## MgRh2BiO6 [No. 146], neutral rhodium-on-bismuth antisite defect, 40-atom supercell
GAM results
remark: doubtful: the average over energy may be far from the value at the Fermi level itself, and can even change the other way
density of states N(E) averaged over approximately EF ± 0.4 eV: 0.335 states/eV per atom

## (001)-oriented Sc3GeS2 surface [No. 71], d_slab = 5.6 Å
PET-OMat-S (machine-learned potential) results
surface formation energy: 1.04 J/m²

## Au3Cu2 [No. 69]
DFT-HSE06 results
density of states N(E) averaged over approximately EF ± 0.4 eV: 0.229 states/eV per atom

## LaTiO3 [No. 12]
DFT-PBEsol results
E_f: -3.27 eV/atom